Calculated properties

MoPt3 (P4/mmm) was studied in BEEF-vdW, where its atomic volume equals 15.7 Å3/atom.

monoclinic K₆Hg₃O (C2/m, No. 12) was studied in HSE06, where its atomic volume equals 39.4 Å3/atom.